When an N dangling bond (backed by two Si) with added H near the interface of SiO2 on Si3N4 (model 2) (1.2 Å into the amorphous Si3N4 from interface 2) is calculated with HISS (remark: one site in one model; one charge is only metastable; the glass itself may hold the carrier; a lower structure may be missing; the same calculation in HSE06 missed its lab check), the thermodynamic charge-state transition energy (+2/0) measured from the valence band top of amorphous Si$_{3}$N$_{4}$ is -0.26 eV.